an independent-particle absorption spectrum (r2SCAN, shifted to HSE06's gap) gives monoclinic CsSbSe2 (P2_1/c, No. 14) a Δn(ω→0) in the IPA of 0.468, a difference in optical absorption threshold between polarizations of 0.24 eV, an index of refraction n(λ → ∞) at the independent-particle level of 2.54, a high-frequency dielectric constant ε∞ in the independent-particle approximation of 6.45 and a computed offset of the absorption edge above Eg of 0.28 eV.
r2SCAN with independent particles and HSE06's gap, at long wavelengths predicts that ZnAlSbTe (R3m) has a Δn(ω→0) in the IPA of 0.033 and an index of refraction n(λ → ∞) at the independent-particle level of 2.93.